Calculated properties

Ru2CuZn9 (P4/mmm), neutral antisite zinc on the copper sublattice, 48-atom cell | r2SCAN | D(E) averaged from about 0.4 eV below to about 0.4 eV above E_F 0.385 states/eV per atom
Nb5CrCN5 (Pm) | r2SCAN (remark: not the ground state) | D(E) averaged from about 0.4 eV below to about 0.4 eV above E_F 0.371 states/eV per atom | spin polarisation in the vicinity of the Fermi level 6.44 % | maximum atom-resolved spin moment 2.750 μB
Ba4Ag3Ga (Pmm2), neutral Ba vacancy (next to 6 Ag and 1 Ga), 32-atom cell | r2SCAN+D4 | D(E) averaged from about 0.4 eV below to about 0.4 eV above E_F 0.751 states/eV per atom
Pd18Tl2In25 (Cm), middle pair | HSE06 | D(E) averaged from about 0.4 eV below to about 0.4 eV above E_F 0.229 states/eV per atom